[r2SCAN+rVV10] Co7In (Fm-3m, no. 225), fixed Rh7In cell: N(E) within ~0.2 eV of E_F = 1.032 states/eV per atom, spin polarization P close to the Fermi level = -67.77 %, largest on-site spin moment = 2.045 μ_B